Computed values

formula; symmetry; case; method; Seebeck coefficient α with DOS-proportional scattering at an n-type carrier density of 10²⁰ cm⁻³ and 300 K [uV/K]; p-type Seebeck coefficient S (10²⁰ cm⁻³, 300 K, DOS-proportional scattering) [uV/K]
Rb3K11Se3P4O16; No. 1; temperature: 300, doping: 20; scattering in proportion to the density of states in r²SCAN; -245; 300